Simulation summary

formula	space group	case	method	remark	result
amorphous InGaZnO4 of low density (5.53 g/cm³)	-	In atom (neighbours O at 2.03, 2.09, 2.17, 2.18 and 2.21 Å; nearest metal In at 3.12 Å; 2.29 Å from the defect) at an O vacancy (charge +1; the missing O was bonded to 3 In; nearest metals In at 2.1 Å, In at 2.3 Å, In at 2.4 Å, Ga at 3.6 Å and Zn at 3.7 Å)	r2SCAN	a learned potential made the glass; this form is never the stable one in HSE06	net s spin on the atom (in its PAW sphere) 0.005 electrons; net p spin on the atom (in its PAW sphere) 0.000 electrons; net d spin on the atom (in its PAW sphere) 0.001 electrons
gas-phase dissociative ionization e⁻ + ZnHMe → ZnMe + H⁺ + 2 e⁻	-	-	PBE0-D3(BJ)//ωB97X-D3(BJ)	not checked against measurements	thermochemical threshold energy at 0 K 16.86 eV
gas-phase ion-pair formation e⁻ + GeMe3Et → GeMe2Et⁺ + CH3⁻ + e⁻	-	-	B2GP-PLYP-D3(BJ)//ωB97X-D3(BJ)	not checked against measurements	thermochemical threshold energy at 0 K 9.61 eV
Ca-doped wurtzite ZnO with Ca on 16.7% of cation sites	-	zero external stress, random alloy modelled by one Zn$_{40}$Ca$_8$O$_{48}$ SQS	r2SCAN+rVV10	-	mean Born effective charge of Zn (perpendicular to c) 2.06 e; mean Born effective charge of Zn (along c) 2.08 e; mean Born effective charge of Ca (perpendicular to c) 2.26 e; mean Born effective charge of Ca (along c) 2.36 e; mean Born effective charge of O (perpendicular to c) -2.09 e; mean Born effective charge of O (along c) -2.13 e
non-crystalline Si$_3$N$_4$ with 4.3 surface NH$_2$ and 4.3 surface NH per square nanometer	-	reaction N-H* + WF6 → N-WF5* + HF at a full inhibitor layer of acetylacetone (enol) (bound by Hacac + NH2* → C5H7O2* + NH3; 3.4 per nm²), less one molecule per cell,, in-plane cell area 1.16 nm², pressure of the gas 10 Pa	transition-state theory on HSE06-D3(BJ)//r2SCAN+rVV10	not checked against measurements; from a constrained structure, not a true saddle; its edge-sharing tetrahedra may be unusually reactive; one patch of a glass that a learned potential made; the slab has a lower form; with estimated vibrations	log10 of the net rate per site in s⁻¹, ignoring competing reactions (250 °C) -9.0; log10 of the net rate per site in s⁻¹, ignoring competing reactions (400 °C) -6.8; log10 of the net rate per site in s⁻¹, ignoring competing reactions (550 °C) -5.3
Si(001)-(2×1) surface terminated with hydrogen except at the reaction site	-	band of the rock of SiH3 bonded to Ge (4 modes per cell) at the reacting site after the step Si2H6(g) → SiH3* + SiH3* (at the two atoms of one dimer (bare Ge and bare Ge)), lateral cell size 2.4 nm²	r2SCAN+rVV10	the product may have lower forms	harmonic wavenumber (intensity-weighted mean) 511 cm-1; harmonic wavenumber with D in place of H 382 cm-1
gaseous tBuF	-	name: tert-butyl fluoride	ωB97X-D3(BJ)	-	Hirshfeld charge on each CH3 group 0.02 e; Hirshfeld charge on the C atom that bears no H 0.07 e; Hirshfeld charge on the F atom -0.14 e
bulk ZnF2	P42/mnm	etch reaction ZnF2(s) + 2 CH4(g) → Zn(CH3)2(g) + 2 HF(g)	r2SCAN+rVV10	-	overall reaction energy per atom removed 4.65 eV